Q: What does hybrid DFT (HSE06) give for C18H15Cl2NO3 (P-1)?
A: The calculated bandgap is 3.27 eV.